Simulation summary

At the the study of a defect (r2SCAN+rVV10, along one configuration coordinate) level, P_S in Be3 Cd1 S4 (P21, monoclinic) shows an acceptor emission bandwidth at RT of 0.37 eV and a defect Huang-Rhys factor S of 8.2.

At the the study of a defect (r2SCAN+rVV10, along one configuration coordinate) level, Te_I in Cu1 I4 Lu1 (Pc, monoclinic) (remark: relaxed again to a b axis 10% shorter than its try's) shows an acceptor emission bandwidth at RT of 0.31 eV and a defect Huang-Rhys factor S of 24.4.